Simulation summary

## tetragonal HgAgPS4 (space group I-4)
BEEF-vdW results
conduction-band effective mass: 0.26 m₀

## V2CrFe (space group Fm-3m), +1.5% shear strain between [110] and [001]
HSE06 results
computed band gap E_g: 0.00 eV